Hf(C6H5O7)(OH)3²⁻ ion in water solution, distorted octahedral, singlet, ligand bound by 1 alcohol OH and 2 carboxyl O, protonated at coordinated alcohol O; ligand, in any protonation state: citrate / B3LYP-D4/C-PCM with no outer waters / shortest Hf–O(carboxyl) bond length 2.171 Å / longest bond distance between Hf and a carboxyl O of the ligand 2.222 Å / bond length from Hf to the ligand's alcohol OH 2.272 Å / shortest Hf–OH bond length 2.016 Å / maximum Hf–OH bond distance 2.028 Å
amorphous multicomponent oxide with In, Ga and Zn cations in a mole ratio of 1:2:1, O atom (neighbours Ga at 1.81 Å (which has 4 O), Zn at 1.95 Å (4 O), In at 2.28 Å (4 O); 3.19 Å from the defect) at an O vacancy (charge 0; the missing O was bonded to 1 In and 2 Ga; nearest metals Ga at 1.4 Å, In at 1.7 Å, Ga at 2.9 Å, Zn at 3.3 Å and Ga at 3.4 Å) / r²SCAN (remark: not checked against measurements; a learned potential made the glass; with the core hole its sign may differ) / O 1s binding energy shift without final-state effects, relative to the O average in the defect-free film -0.77 eV / O 1s binding energy shift in the initial-state approximation, relative to the same atom without the defect -0.48 eV
bare monoclinic HfO2(-111), surface Hf atom (bonded to 6 O, and to F of the adsorbate; 1.2 Å below the adsorbate-free surface's top heavy atom; one of 3 alike) beside reacted MoF6 (split into F5Mo (on Hf and O) and F (on Hf)), coverage 0.76 per nm² / PBEsol ΔSCF on r2SCAN+rVV10 geometries (remark: its lab check passed, but had no case like this; its calibration, in a metal, may not carry over; other products may be lower; less sure for a transition metal in a compound) / binding energy Eb of the hafnium 4f7/2 level with respect to the vacuum level of the surface without adsorbates (calibrated to one measured line) 21.28 eV
a free-standing (100) film of 6 cation layers cut from cubic (Fm-3m) ZrO2, bare, held to its symmetry / r2SCAN+rVV10 (remark: the same calculation in HSE06 missed its lab check; keeps its phase only while its symmetry is held; the k-mesh can miss a band edge) / average bulk-referenced IP of the two surfaces 7.89 eV
reaction C2H2* → 2 CH* on Al-terminated θ-CuAl2(001) / harmonic transition-state theory on optB88-vdW//rev-vdW-DF2 (remark: the same calculation in rev-vdW-DF2 missed its lab check on barriers; the surface itself rearranges) / log10 kf(200 °C) in s⁻¹ 0.9 / log10 kf(300 °C) in s⁻¹ 3.0 / log10 kf(400 °C) in s⁻¹ 4.5 / log10 of the reverse rate coefficient in s⁻¹ per surface site at 300 °C, for unit coverages of the reacting species -5.2 / log10 of the reactive sticking coefficient at 300 °C 0.0
amorphous In-Zn oxide (In:Zn = 1:3), In atom (bonded to 5 O; 3.66 Å from the defect) at an O vacancy holding two H (charge 0; as two H on metals; the missing O was bonded to 1 In and 3 Zn; nearest metals Zn at 2.1 Å, Zn at 2.1 Å, Zn at 2.3 Å, In at 2.3 Å and Zn at 3.2 Å) / r²SCAN (remark: such values missed their lab check, which had only other elements; a learned potential made the glass; the sign means little, as η is near 1) / quadrupole coupling constant C_Q of ¹¹⁵In 164 MHz / electric field gradient asymmetry parameter 1
MoSi2 in No. 139, interstitial Ti / r²SCAN / Ti site moment, m(Ti) 0.0 μB / trace of the relaxation volume tensor 24.4 Å³ / d_min(Ti-Si) 2.33 Å / d_min(Ti-Mo) 2.44 Å
interstitial H at the coincidence interface of C54 TiSi2(001) with bcc Ta(110), 1 solute atom per 1.18 nm², 6:15 surface cell match, 10.7° rotation, Ta strained by 1.6% and 0.2%, a < b < c setting / RPBE (remark: the same calculation in r2SCAN missed its lab check; an idealized interface, with no sites tried inside the Ta; the conductor would break within itself first) / solute-induced change in the work of separation per solute atom in the Rice-Wang model, solute on the TiSi2 side after fracture (negative = embrittling) 0.08 eV
WSi2 in I4/mmm, randomly placed Ge atoms on Si sites, 3.2 per 100 lattice sites, or 5% of the Si sites / LDA on PBEsol geometries / density of states at the Fermi level 0.096 states/(eV atom)
SiGe (F-43m) at a substitutional C doping level of 3.7×10²⁰ cm⁻³ (Si-site dopant fraction x = 1.56%), ordered-alloy model without spin-orbit coupling, periodic arrangement of neutral dopant atoms, undoped bulk r2SCAN cell dimensions / TASK on r2SCAN geometries (remark: not checked against measurements) / host-core-aligned shift of the valence band maximum (VBM) with doping -0.002 eV / unfolded weight at the valence band edge Ev 99 % / proportion of the VBM wavefunction residing on C 0.7 % / ΔE_CBM (doped minus undoped, host cores aligned) -0.011 eV / spectral weight retained by the conduction band edge 94 % / carbon character of the conduction band edge 2.3 %
gas-phase dissociative ionization e⁻ + Al(NEtMe)3 → Al(NEtMe)2 + NEtMe⁺ (rearranged) + 2 e⁻ / PBE0-D3(BJ)//ωB97X-D3(BJ) (remark: not checked against measurements) / thermochemical reaction threshold ΔE(0 K) 8.98 eV
amorphous multicomponent oxide with In, Ga and Zn cations in a mole ratio of 4:1:1, O atom (bonded to 4 In; 2.49 Å from the defect) at an O vacancy (charge 0; the missing O was bonded to 4 In; nearest metals In at 1.7 Å, In at 1.9 Å, In at 2.4 Å, In at 2.7 Å and In at 3.5 Å) / HSE06 on r2SCAN geometries (remark: such values missed their lab check; a learned potential made the glass) / ¹⁷O quadrupolar coupling constant C_Q -1.26 MHz
HfO2:Al (Pca2₁, 6.25% cation-site substitution, 1.56% of O sites vacant for charge balance), (001) film, εxx = εyy = -3%, single SQS cell (Hf30Al2O63) / r2SCAN+rVV10 (remark: not checked against measurements) / unit-cell dimension a 5.066 Å / b-axis lattice constant 4.848 Å / c 5.129 Å
the reaction HF* → F* + H* on Rh(111) precovered with 13.9 F per nm², 1.01 nm² cell / RPBE//rev-vdW-DF2 (remark: not checked against measurements; an adsorbed state may be short-lived; an adsorbed atom has sunk below the surface; the products may have a lower form, or attract) / reaction energy for separately adsorbed reactants and products 2.38 eV
Si-I, substitutional Te atom, charge +1, spin 1/2, about Td symmetry, nucleus: Si with 4 Si at 2.36 Å, 4.49 Å from the atom with the most spin, mean of 6 alike / DD-PBE0 on HSE06 geometries (remark: probably depends on the cell's size; sensitive to the k-mesh) / site spin magnetisation (Voronoi-cell integration) 0.002 electrons
gas-phase dissociative electron attachment e⁻ + SiPh(OMe) → SiPh⁻ + OCH3 / r2SCAN-D4//ωB97X-D3(BJ) (remark: not checked against measurements) / thermochemical reaction threshold ΔE(0 K) 2.97 eV
α-Al2O3, Mg substitutional on Al, charge state -1, free-carrier scattering neglected, directionally averaged / PBEsol (partly with r2SCAN force constants) + T-matrix and Boltzmann transport (remark: the same calculation in r2SCAN missed its lab check on dopants that give free carriers; the defect's scattering is probably a little low) / number density of defects degrading the 300 K lattice thermal conductivity by 10% 3.3e+20 cm⁻³
SiH4 on AlN(10-10) where each outermost Al holds one NH2 and each outermost N holds one H, non-dissociative adsorption, θ = 1.08 nm⁻² / r2SCAN+rVV10 / nearest nonbonded approach of adsorbate Si to surface H 2.79 Å / largest Si-H bond length change upon adsorption 0.007 Å
bare amorphous InGaZnO4, Si atom (in C3H9Si; bonded to 3 C, and to O of the surface) of reacted SiMe3Cl (split into C3H9Si (on O) and Cl (on Zn)), coverage 0.86 per nm² / r2SCAN on r2SCAN+rVV10 geometries (remark: one small patch, and a learned potential made the glass; other products may be lower) / Q_Bader of Si (ground state) 2.88 e / Si Bader charge (core-hole state, incl. hole charge) 2.15 e / adsorbate Bader electron gain in the core-hole state (overstates charge transfer) 0.23
an isolated pair of neutral Se and Lu atoms, lowest electronic state found / scalar-relativistic r2SCAN / highest occupied molecular orbital (HOMO) energy at r = 0.8 Å -3.14 eV / highest occupied molecular orbital (HOMO) energy at r = 0.9 Å -3.87 eV / highest occupied molecular orbital (HOMO) energy at r = 1 Å -3.97 eV / highest occupied molecular orbital (HOMO) energy at r = 1.1 Å -3.34 eV / highest occupied molecular orbital (HOMO) energy at r = 1.2 Å -3.80 eV / highest occupied molecular orbital (HOMO) energy at r = 1.3 Å -3.75 eV
gaseous IrF2(OH), name: difluoro(hydroxo)iridium / ωB97X-D3(BJ) / vibrational zero-point energy 0.488 eV / minimum harmonic frequency ω_min 165 cm⁻¹ / highest ν_harm 3775 cm⁻¹
Σ61 (11 1 0)[001] symmetric tilt grain boundary in bcc Ta / r²SCAN (remark: not checked against measurements) / work of separation relative to the crystal's relaxed free surfaces 4.55 J/m^2 / bulk cleavage energy on the grain boundary planes 5.49 J/m^2
wurtzite-type AlN with scandium on 41.7% of the cation sites, segregated to every second (0001) plane, Al28Sc20N48 cell relaxed to zero stress, spatially uniform P reversal passing through the layered hexagonal configuration / r²SCAN (remark: not checked against measurements) / polarization switching barrier 93.0 meV per formula unit / energy of the switched state referenced to the as-built state, dopants staying on the same sites 0.0 meV per formula unit
borophosphosilicate glass with three B and two P to 14 Si (modelled as Si28B6P4O75), one H2O molecule, at one cell's lowest site, centred 2.32 Å from the nearest atom of the undisturbed glass, closest contact H to O 1.54 Å, at rest / r2SCAN+rVV10 (remark: the glass is a bond-switching model) / net AIM charge on the molecule -0.01 e / largest bond distance within the molecule 1.004 Å / max. glass-atom displacement 0.50 Å / energy cost of deforming the glass 1.47 eV